DFT results

At the DFT-LDA level, monoclinic YSc2Hf3C3N3 in Cm (remark: doubtful: it includes the strain energy of another functional's geometry) shows an E_mix (ref. YSc2Hf3N6 and YSc2Hf3C6, both C2/m) of -86.00 meV atom⁻¹.